Relaxed structures from a DFT study of the reaction SiH3Cl* → SiH2Cl* + H* on Si-terminated NbSi2(10-12) precovered with 7.8 CH3O per nm²

They can include metastable forms and reference structures, such as a clean host or a free molecule. Learned potentials proposed many of the starting structures, and made any amorphous part.

A slab (C12H36Nb27O12Si60), relaxed in rev-vdW-DF2 with the first 45 atoms held:
147
Lattice="14.3393 0 0 -4.658 10.7008 0 0 0 25" pbc="T T F"
Si 10.837 1.617 6
Si 6.56 2.243 6.037
Si -0.275 5.184 6
Si 9.787 5.81 6.037
Si 2.952 8.751 6
Si -1.325 9.377 6.037
Si 13.782 0.504 6.487
Si 2.67 4.071 6.487
Si 5.897 7.638 6.487
Nb 8.364 0.541 6.881
Si 4.105 1.081 6.863
Nb 11.592 4.108 6.881
Si 7.332 4.648 6.863
Nb 0.479 7.674 6.881
Si 10.559 8.215 6.863
Nb 0.284 2.986 7.313
Nb 3.511 6.553 7.313
Nb 6.738 10.12 7.313
Nb 1.702 0.082 7.744
Nb 4.929 3.648 7.744
Nb 8.156 7.215 7.744
Si 9.119 3.031 7.763
Si -1.993 6.598 7.763
Si 1.234 10.165 7.763
Si 12.238 1.901 8.138
Si 1.126 5.468 8.138
Si 4.353 9.035 8.138
Si 6.803 2.023 8.588
Si 2.526 2.649 8.626
Si 10.03 5.59 8.588
Si 5.753 6.216 8.626
Si -1.082 9.157 8.588
Si 8.981 9.783 8.626
Si 9.748 0.911 9.076
Si -1.364 4.478 9.076
Si 1.863 8.045 9.076
Nb 4.331 0.947 9.47
Si 0.071 1.487 9.451
Nb 7.558 4.514 9.47
Si 3.298 5.054 9.451
Nb 10.785 8.081 9.47
Si 6.525 8.621 9.451
Nb 10.589 3.393 9.901
Nb -0.523 6.96 9.901
Nb 2.704 10.526 9.901
Nb 12.016 0.5 10.319
Si 5.092 3.447 10.324
Nb 0.902 4.055 10.313
Si 8.318 7.01 10.328
Nb 4.124 7.63 10.297
Si -2.808 10.537 10.283
Si 8.223 2.287 10.701
Si 11.443 5.856 10.713
Si 0.34 9.417 10.695
Si 5.97 6.018 11.236
Si 1.697 6.62 11.25
Si 9.159 9.564 11.232
Si 2.723 2.476 11.308
Si 12.82 3.043 11.254
Si 4.927 10.184 11.259
Si 5.716 1.36 11.728
Si -2.155 8.448 11.686
Si 8.905 4.949 11.759
Nb 0.344 1.382 12.002
Nb 3.538 4.978 11.966
Nb 6.739 8.503 11.997
Si 10.425 1.869 12.101
Si -0.707 5.456 12.118
Si 2.5 9.03 12.111
Nb 3.315 0.195 12.315
Nb 6.568 3.795 12.411
Nb 9.829 7.359 12.45
Nb 7.95 0.82 12.881
Nb 11.19 4.401 12.868
Si 4.162 7.476 12.927
Nb 0.074 7.964 12.873
Si 12.115 0.298 12.951
Si 0.973 3.908 12.957
Si -3.679 9.83 13.111
Si 4.22 2.805 13.254
Si 8.857 3.136 13.435
Si 7.475 6.455 13.358
Si -2.257 6.748 13.504
Si 0.891 10.317 13.477
Si 13.351 2.02 14.085
Si 2.341 5.536 14.109
Si 5.516 9.045 14.135
O 6.718 5.164 14.243
O 12.428 3.421 14.513
O 8.818 6.773 14.463
O 1.381 6.947 14.492
O 4.615 10.493 14.55
O 6.528 0.419 14.647
O 9.723 3.969 14.656
O -1.281 7.521 14.73
O 4.082 2.473 14.905
H 10.508 1.384 15.122
H 2.066 2.008 15.231
H 2.42 8.594 15.234
H 3.184 0.616 15.262
H 5.053 5.84 15.3
H 8.383 8.653 15.258
H -0.688 4.832 15.442
H -2.58 9.001 15.44
C 3.079 1.689 15.527
C 5.954 5.234 15.457
H -4.245 10.517 15.532
C 9.8 0.67 15.571
C 8.801 7.683 15.564
C 1.773 7.781 15.6
O -0.51 1.685 15.66
C -1.587 4.235 15.662
H 5.639 4.215 15.723
O 2.77 5.06 15.655
O 5.915 8.502 15.675
H 11.908 4.912 15.838
C -1.786 8.324 15.798
H 9.839 7.82 15.901
C 6.339 0.699 16.029
H 8.959 1.215 16.021
C 9.438 4.139 16.039
H 0.866 8.197 16.057
C 14.145 0.432 16.225
H 6.424 1.784 16.195
H 8.386 3.881 16.24
H -0.965 8.932 16.206
H 10.326 0.093 16.345
H 5.339 0.369 16.349
H 9.606 5.19 16.314
H 6.572 5.675 16.255
H 2.324 7.193 16.344
H 1.283 3.775 16.368
H 8.189 7.276 16.386
H -1.416 3.594 16.537
H 8.568 10.569 16.468
H 7.099 0.163 16.621
H 3.187 1.794 16.621
H 10.094 3.489 16.643
H -2.188 7.669 16.592
C 1.874 4.652 16.68
H 4.607 7.354 16.814
C 5.044 8.367 16.788
H 4.217 9.096 16.766
H 1.172 5.458 16.963
H 0.379 0.602 17.151
H 2.473 4.382 17.564
H 5.627 8.524 17.71
